Calculated properties

Q: What does HSE06 with spin–orbit coupling give for Ge<sub>0.625</sub>Si<sub>0.375</sub>/Ge grown on Si(110)?
A: The conduction-band offset (Ge minus Ge0.625Si0.375) is 0.013 eV, the valence-band offset (Ge0.625Si0.375 minus Ge) is -0.416 eV, the calculated band gap of Ge0.625Si0.375 is 0.575 eV and the calculated band gap of Ge is 0.173 eV.

Q: What does a dielectric-dependent hybrid with spin–orbit coupling give for Sr0.5Ca0.5ZrO3/La0.5Y0.5ScO3 on La0.5Y0.5ScO3(001) (remark: this method failed a lab check: barrier for electrons)?
A: The conduction-band offset (La<sub>0.5</sub>Y<sub>0.5</sub>ScO<sub>3</sub> minus Sr<sub>0.5</sub>Ca<sub>0.5</sub>ZrO<sub>3</sub>) is 0.905 eV.

Task: estimate the HSE06 with spin–orbit coupling result for Mg0.5625Zn0.4375Te/CdTe0.6875S0.3125 grown on CdTe0.6875S0.3125(001).
Answer: conduction-band offset (CdTe0.6875S0.3125 minus Mg0.5625Zn0.4375Te) -1.066 eV, valence-band offset (Mg0.5625Zn0.4375Te minus CdTe0.6875S0.3125) -0.213 eV, calculated band gap of Mg0.5625Zn0.4375Te 2.430 eV and calculated band gap of CdTe0.6875S0.3125 1.151 eV

Task: estimate the HSE06 with spin–orbit coupling result for Cd<sub>0.6875</sub>Zn<sub>0.3125</sub>S/MgS grown on ZnSe(001).
Answer: conduction-band offset (MgS minus Cd0.6875Zn0.3125S) 1.207 eV, valence-band offset (Cd0.6875Zn0.3125S minus MgS) 0.979 eV, calculated band gap of Cd0.6875Zn0.3125S 2.352 eV and calculated band gap of MgS 4.539 eV

Task: estimate the HSE06 with spin–orbit coupling result for Ge<sub>0.75</sub>Si<sub>0.25</sub>/Si<sub>0.09375</sub>Ge<sub>0.8125</sub>Sn<sub>0.09375</sub> grown on Ge(001).
Answer: conduction-band offset (Si0.09375Ge0.8125Sn0.09375 minus Ge0.75Si0.25) 0.061 eV, valence-band offset (Ge0.75Si0.25 minus Si0.09375Ge0.8125Sn0.09375) -0.269 eV, calculated band gap of Ge0.75Si0.25 0.788 eV and calculated band gap of Si<sub>0.09375</sub>Ge<sub>0.8125</sub>Sn<sub>0.09375</sub> 0.580 eV

Task: estimate the a dielectric-dependent hybrid with spin–orbit coupling result for BaTi<sub>0.75</sub>Hf<sub>0.25</sub>O<sub>3</sub>/BaSnO<sub>3</sub> grown on PbZr<sub>0.5</sub>Hf<sub>0.5</sub>O<sub>3</sub>(001) (remark: this method failed a lab check: barrier for electrons).
Answer: conduction-band offset (BaSnO3 minus BaTi0.75Hf0.25O3) -0.877 eV

Task: estimate the a dielectric-dependent hybrid with spin–orbit coupling result for SrSnO<sub>3</sub>/LaScO<sub>3</sub> grown on BaTiO<sub>3</sub>(001) (remark: this method failed a lab check: barrier for electrons).
Answer: conduction-band offset (LaScO<sub>3</sub> minus SrSnO<sub>3</sub>) 2.396 eV

Q: What does a dielectric-dependent hybrid with spin–orbit coupling give for β-Al1.5Ga0.5O3/β-Al1.5In0.25Ga0.25O3 on β-Al1.5In0.25Ga0.25O3(001)?
A: The conduction-band offset (β-Al<sub>1.5</sub>In<sub>0.25</sub>Ga<sub>0.25</sub>O<sub>3</sub> minus β-Al<sub>1.5</sub>Ga<sub>0.5</sub>O<sub>3</sub>) is -0.447 eV, the calculated band gap of β-Al<sub>1.5</sub>Ga<sub>0.5</sub>O<sub>3</sub> is 6.828 eV and the calculated band gap of β-Al<sub>1.5</sub>In<sub>0.25</sub>Ga<sub>0.25</sub>O<sub>3</sub> is 6.341 eV.

Q: What does a dielectric-dependent hybrid with spin–orbit coupling give for KTaO<sub>3</sub>/SrTi<sub>0.5</sub>Zr<sub>0.5</sub>O<sub>3</sub> grown on LaSc<sub>0.25</sub>In<sub>0.75</sub>O<sub>3</sub>(001) (remark: this method failed a lab check: barrier for electrons)?
A: The conduction-band offset (SrTi0.5Zr0.5O3 minus KTaO3) is 0.641 eV.

Q: What does a dielectric-dependent hybrid with spin–orbit coupling give for Y<sub>0.5</sub>La<sub>0.5</sub>InO<sub>3</sub>/LaScO<sub>3</sub> grown on K<sub>0.5</sub>Ag<sub>0.5</sub>NbO<sub>3</sub>(001) (remark: this method failed a lab check: barrier for electrons)?
A: The conduction-band offset (LaScO3 minus Y0.5La0.5InO3) is 1.140 eV.

Task: estimate the HSE06 with spin–orbit coupling result for Ga<sub>0.875</sub>In<sub>0.125</sub>P/AlP<sub>0.875</sub>As<sub>0.125</sub> grown on GaP(001).
Answer: conduction-band offset (AlP0.875As0.125 minus Ga0.875In0.125P) -0.562 eV, valence-band offset (Ga0.875In0.125P minus AlP0.875As0.125) 0.530 eV, calculated band gap of Ga0.875In0.125P 2.106 eV and calculated band gap of AlP0.875As0.125 2.074 eV

Task: estimate the a dielectric-dependent hybrid with spin–orbit coupling result for KNb0.5Ta0.5O3/Bi0.5Y0.5ScO3 grown on KNb0.5Ta0.5O3(001) (remark: this method failed a lab check: barrier for electrons).
Answer: conduction-band offset (Bi0.5Y0.5ScO3 minus KNb0.5Ta0.5O3) 1.717 eV

Q: What does a dielectric-dependent hybrid with spin–orbit coupling give for AgNb0.75Ta0.25O3/KNb0.5Ta0.5O3 grown on KNb0.5Ta0.5O3(001) (remark: this method failed a lab check: barrier for electrons)?
A: The conduction-band offset (KNb0.5Ta0.5O3 minus AgNb0.75Ta0.25O3) is 0.220 eV.

Task: estimate the a dielectric-dependent hybrid with spin–orbit coupling result for Ca<sub>0.5</sub>Pb<sub>0.5</sub>Sn<sub>0.75</sub>Ti<sub>0.25</sub>O<sub>3</sub>/KNbO<sub>3</sub> grown on Ca<sub>0.5</sub>Pb<sub>0.5</sub>Sn<sub>0.75</sub>Ti<sub>0.25</sub>O<sub>3</sub>(001) (remark: this method failed a lab check: barrier for electrons).
Answer: conduction-band offset (KNbO<sub>3</sub> minus Ca<sub>0.5</sub>Pb<sub>0.5</sub>Sn<sub>0.75</sub>Ti<sub>0.25</sub>O<sub>3</sub>) -1.578 eV

Task: estimate the HSE06 with spin–orbit coupling result for Si0.96875Sn0.03125/Ge on Ge(001).
Answer: conduction-band offset (Ge minus Si<sub>0.96875</sub>Sn<sub>0.03125</sub>) 0.697 eV, valence-band offset (Si<sub>0.96875</sub>Sn<sub>0.03125</sub> minus Ge) -0.481 eV, calculated band gap of Si<sub>0.96875</sub>Sn<sub>0.03125</sub> 0.500 eV and calculated band gap of Ge 0.716 eV

Task: estimate the HSE06 with spin–orbit coupling result for In<sub>0.375</sub>Al<sub>0.4375</sub>Ga<sub>0.1875</sub>As/InP<sub>0.75</sub>As<sub>0.25</sub> grown on InP(001).
Answer: conduction-band offset (InP0.75As0.25 minus In0.375Al0.4375Ga0.1875As) -0.274 eV, valence-band offset (In0.375Al0.4375Ga0.1875As minus InP0.75As0.25) 0.092 eV, calculated band gap of In<sub>0.375</sub>Al<sub>0.4375</sub>Ga<sub>0.1875</sub>As 1.276 eV and calculated band gap of InP0.75As0.25 1.094 eV